Computed values

formula  system  theory  a_iso(¹¹B) [MHz]  A_dip(¹¹B) (A∥ = A_iso + 2A_dip) [MHz]  e²qQ/h for ¹¹B [MHz]  Voronoi spin population of the atom [electrons]
zinc-blende BN  Mn dopant on a B site, charge -1, spin 5/2, about Td symmetry, nucleus: B with 4 N at 1.56 to 1.57 Å, 4.44 Å from the atom with the most spin, mean of 12 alike  DD-PBE0 on HSE06 geometries  -0.02  0.28  0.07  0.000